{"compound": "AgInGa4Te8", "space_group": "C2", "system": "As substituting for Te (site 1 of 4), 12.5% As", "method": "r²SCAN", "lattice constant a [Å]": 8.568, "b [Å]": 11.88, "length of lattice vector c [Å]": 8.520, "mean dopant-site bond length (CN = 3) [Å]": 2.504, "lattice volume change on a per-atom basis [%]": -4.497}
{"compound": "In3GaAlSb5", "space_group": "Imm2, orthorhombic", "system": "(100) surface, thickness t = 4.5 Å", "method": "HISS", "calculated Eg [eV]": 1.68}
{"compound": "YPb3", "space_group": "Pm-3m, cubic", "system": "Ca substitutional on Y, 25% Ca substitution", "method": "r²SCAN", "density of states within about 0.4 eV of the Fermi energy [states/eV per atom]": 0.510}
{"compound": "Zr6GeBi2", "space_group": "P-62m, hexagonal", "system": "(10-10) surface, thickness t = 6.6 Å", "method": "GGA-PBEsol", "work function Φ [eV]": 3.75}
{"compound": "PbSe", "space_group": "P6_3/mmc, hexagonal", "system": "(10-10) surface, thickness t = 10.9 Å", "method": "LDA", "remark": "doubtful: it includes the strain energy of another functional's geometry", "surface energy σ [J m⁻²]": 0.41}
{"compound": "Cu8Si", "space_group": "I4/mmm, tetragonal", "method": "r²SCAN", "calculated Eg [eV]": 0.00}
{"compound": "NbV4Fe5", "space_group": "P4/mmm, tetragonal", "method": "GGA-PBEsol", "remark": "without LO-TO splitting", "highest Γ-point phonon frequency [1/cm]": 319}
{"compound": "Pu2O2ICl", "space_group": "P4mm, tetragonal", "method": "sX-LDA", "maximum site-projected spin moment [μ_B]": 5.020}